Calculated properties

[r²SCAN] monoclinic CrNO (C2/m, No. 12): B_0 = 256 GPa
[r2SCAN+rVV10] orthorhombic F2ORu (Immm, No. 71): B_0 = 86 GPa
[r²SCAN] SrAg (Pnma): B_0 = 30 GPa
[r2SCAN+rVV10] cubic IrSbTh (F-43m, No. 216): B_0 = 133 GPa
[r²SCAN] trigonal O6Sc2W (P321, No. 150): B_0 = 172 GPa
[r²SCAN] rhombohedral AgAuPt2 (R3m, No. 160): B_0 = 192 GPa
[r2SCAN+rVV10] triclinic C10H9ClN2O (P-1, No. 2): B_0 = 13 GPa
[r²SCAN] orthorhombic CuLa2Pt (Pmc21, No. 26): B_0 = 70 GPa